- wurtzite AlN in P63mc, Be on Al's site next to S on N's site, charge +1, spin 1/2, about Cs symmetry, nucleus: N with 4 Al at 1.89 Å, 2.89 Å from the atom with the most spin: HSE06 ¹⁴N HFC principal value Aii (lowest in magnitude) 0.49 MHz, intermediate-magnitude principal value of the ¹⁴N hyperfine tensor 0.53 MHz, ¹⁴N hyperfine A-tensor eigenvalue with the largest absolute value 7.18 MHz, core-polarization correction to the ¹⁴N Fermi-contact hyperfine coupling -2.06 MHz